{"formula": "triclinic Ag1 Cl8 Pb1 Sr2", "sg": "P-1", "xc": "r2SCAN+rVV10", "atomic volume [Å³ per atom]": 27.2}
{"formula": "tetragonal Fr2 H4 Pd1", "sg": "P4_2/mnm", "xc": "r2SCAN+rVV10", "atomic volume [Å³ per atom]": 24.8}
{"formula": "Na4NiSeO6", "sg": "C2", "xc": "r2SCAN+U", "atomic volume [Å³ per atom]": 10.7}
{"formula": "tetragonal triiron aluminide", "sg": "I4/mmm", "xc": "r²SCAN", "atomic volume [Å³ per atom]": 12.2}
{"formula": "trigonal Ca1 Ir1 La1 O6", "sg": "P-31c", "xc": "r²SCAN", "atomic volume [Å³ per atom]": 14.6}
{"formula": "triclinic F6 Li2 Mg1 Pd1", "sg": "P1", "xc": "r²SCAN", "atomic volume [Å³ per atom]": 11.3}
{"formula": "ScZrIn", "sg": "P63/mmc", "xc": "r²SCAN", "atomic volume [Å³ per atom]": 22.7}
{"formula": "triclinic C15H6BrF4N", "sg": "P-1", "xc": "r2SCAN+rVV10", "atomic volume [Å³ per atom]": 11.1}
{"formula": "orthorhombic Cu1 La1 Zn2", "sg": "Cmcm", "xc": "r²SCAN", "atomic volume [Å³ per atom]": 19.0}
{"formula": "monoclinic Ag1 Te4 V1", "sg": "C2/m", "xc": "r2SCAN+rVV10", "atomic volume [Å³ per atom]": 27.6}
{"formula": "Ba2ThP2N6", "sg": "R-3m", "xc": "r²SCAN", "atomic volume [Å³ per atom]": 17.0}
{"formula": "Y2MnIr2", "sg": "Immm", "xc": "r²SCAN", "atomic volume [Å³ per atom]": 20.3}
{"formula": "monoclinic Bi2 Cu1 O7 S1", "sg": "C2/c", "xc": "r2SCAN+U", "atomic volume [Å³ per atom]": 13.7}
{"formula": "hexagonal Ga1 Ir1 Sc1", "sg": "P-62m", "xc": "r²SCAN", "atomic volume [Å³ per atom]": 17.0}
{"formula": "monoclinic Fe1 O9 Sb2 Sr3", "sg": "C2/m", "xc": "r2SCAN+U", "atomic volume [Å³ per atom]": 13.0}
{"formula": "tetragonal Ba8 Cu1 O24 W3 Y4", "sg": "I4/mmm", "xc": "r2SCAN+U", "atomic volume [Å³ per atom]": 15.0}